Calculated properties

Within hybrid DFT (HSE06), a vacant Se site (VSe) in monoclinic Ag2Ga2Te3Se (C2) is found to have a (+2/0) defect level above the top of the valence band of 0.24 eV, a (+2/0) defect level below the bottom of the conduction band of 1.02 eV, a (0/−1) defect level above the top of the valence band of 0.83 eV, a (0/−1) defect level below the bottom of the conduction band of 0.42 eV, a (−1/−2) defect level above the top of the valence band of 1.09 eV and a (−1/−2) defect level below the bottom of the conduction band of 0.17 eV.